Simulation summary

## monoclinic boron carbide (Cm), Ag in an interstitial position (Ag(i))
DD-RSH-CAM results
remark: the guest may have taken a host atom's site
d_min(Ag–C), q = -3: 2.03 Å